Calculated properties

r2SCAN ΔSCF on r2SCAN+rVV10 geometries gives a C atom (bonded to O and 3 C; one of 4 alike) of gaseous tetrakis(tert-butoxo)tin (Sn(OtBu)4) (isolated molecule) a core-level C 1s binding energy (from the vacuum level, calibrated to one measured line) of 291.73 eV, a core-level C 1s binding-energy shift (relative to C bonded to 4 H in gaseous CH4) of 0.89 eV, an initial-state part of the C 1s shift (relative to C bonded to 4 H in gaseous CH4) of 2.21 eV and a final-state (screening) part of the C 1s shift (relative to C bonded to 4 H in gaseous CH4) of -1.32 eV.

r2SCAN ΔSCF on r2SCAN+rVV10 geometries gives a C atom (bonded to 3 H and N; one of 6 alike) of intact adsorbed ZrCp(NMe2)3 on bare amorphous InGaZnO4 (coverage 0.86 per nm²) (remark: its lab check passed, but had no case like this; one small patch, and a learned potential made the glass; at best metastable, as a reacted form is lower) a core-level C 1s binding energy (from the vacuum level of the adsorbate-free surface, calibrated to one measured line) of 291.03 eV.

PBEsol ΔSCF on r2SCAN+rVV10 geometries gives a C atom (in C4H10Al; bonded to 2 H, C and Al; C-C 1.53 Å, C-Al 2.01 Å) of the adsorbed product of the step O-H* + AlEt3 → O-AlEt2* + C2H6 on hydroxylated monoclinic HfO2(-111) surface (2.3 terminal OH/nm², 2.3 bridging OH/nm²) (areal coverage of 0.76 per square nanometer) (remark: its lab check passed, but had no case like this; the product may have lower forms) a core-level C 1s binding energy (from the vacuum level of the adsorbate-free surface, calibrated to one measured line) of 288.66 eV.

PBEsol ΔSCF on r2SCAN+rVV10 geometries predicts that a C atom (bonded to N and 2 C; C-N 1.37 Å, C-C 1.40 to 1.41 Å) of intact adsorbed benzotriazole on bare Cu(111) (coverage 1.14 per nm²) (remark: its lab check passed, but had no case like this) has a core-level C 1s binding energy (from the Fermi level, calibrated to one measured line) of 285.82 eV.